Calculated properties

* CaSn4S5 [Immm, #71]: r2SCAN+rVV10 volume 24 Å³ per atom
* Ni5SiAs [P4/mmm]: HSE03 min. optical phonon freq. at Γ (imag. as negative) 141.5 1/cm
* BaTiNb2O8 [P-3m1, #164], +3% [11-20] uniaxial strain: r2SCAN+D3(BJ) theoretical bandgap energy 3.3 eV
* Ti4NiCu [P4/mmm, #123]: DFT (PBEsol) bulk modulus K 145 GPa